crystal & space group & case & theory & electronic density of states near the Fermi level (within about 0.4 eV) [states/eV per atom] \\
\hline
Au$_{4}$In$_{2}$Sb & P2$_{1}$/m & neutral point defect $\mathrm{In_{i}}$, simulation box of 28 atoms & r²SCAN+D3(BJ)-ATM & 0.369 \\